Formula  Space group  Case  Method  Lowest ω_opt(Γ) (< 0 if imaginary) [cm^-1]
Cu₂SiO₃  No. 36  -0.8% equibiaxial strain in (100)  HSE06+D3(BJ)  56.26